Formula; Symmetry; Functional; Formation energy [eV atom⁻¹]
Ba₄AuGa; P4/mmm; r2SCAN+SOC; -0.43